First-principles data

ScFeRh2Al2 (P4/mmm) / r2SCAN / density: 7.06 g/cm^3 / decomposition energy ΔEd (compound minus competing phases): 115 meV atom⁻¹ / cohesive energy (E_coh): 5.24 eV/atom / density of states at the Fermi level: 0.32 per eV per atom
Ba3La2Sb4 (R3) / r2SCAN / density: 5.55 g/cm^3 / decomposition energy ΔEd (compound minus competing phases): 102 meV atom⁻¹ / cohesive energy (E_coh): 4.01 eV/atom
SrMn3O4 (P-43m) / r²SCAN+U / density: 4.40 g/cm^3 / decomposition energy ΔEd (compound minus competing phases): 111 meV atom⁻¹
BeAlAsTe (P3m1) / r²SCAN+rVV10 / density: 4.37 g/cm^3 / decomposition energy ΔEd (compound minus competing phases): 29 meV atom⁻¹ / cohesive energy (E_coh): 3.80 eV/atom
W3C2 (Amm2) / r2SCAN / density: 16.49 g/cm^3 / cohesive energy (E_coh): 7.89 eV/atom / density of states at the Fermi level: 0.20 per eV per atom
Ti4VNi2Cu (P4/mmm) / r2SCAN / density: 6.24 g/cm^3 / decomposition energy ΔEd (compound minus competing phases): 52 meV atom⁻¹ / cohesive energy (E_coh): 4.77 eV/atom / density of states at the Fermi level: 0.99 per eV per atom
BiSb2S5 (P-1) / r²SCAN+rVV10 / density: 4.63 g/cm^3 / decomposition energy ΔEd (compound minus competing phases): 36 meV atom⁻¹ / cohesive energy (E_coh): 3.25 eV/atom
NaFeO3 (R-3) / r2SCAN / density: 3.87 g/cm^3 / decomposition energy ΔEd (compound minus competing phases): -46 meV atom⁻¹ / cohesive energy (E_coh): 4.35 eV/atom
TaRh3Si (Pnma) / r2SCAN / density: 12.26 g/cm^3 / decomposition energy ΔEd (compound minus competing phases): 15 meV atom⁻¹ / cohesive energy (E_coh): 6.54 eV/atom / density of states at the Fermi level: 0.35 per eV per atom
MgNpRuO6 (P-1) / r2SCAN / density: 7.24 g/cm^3 / decomposition energy ΔEd (compound minus competing phases): 13 meV atom⁻¹ / cohesive energy (E_coh): 5.68 eV/atom / density of states at the Fermi level: 0.12 per eV per atom
Cd2Zn3O5 (P3m1) / r2SCAN / density: 6.74 g/cm^3 / decomposition energy ΔEd (compound minus competing phases): 23 meV atom⁻¹ / cohesive energy (E_coh): 3.54 eV/atom / density of states at the Fermi level: 0.04 per eV per atom
MgGa2GeMo2O10 (P2/c) / r2SCAN / density: 5.80 g/cm^3 / cohesive energy (E_coh): 5.20 eV/atom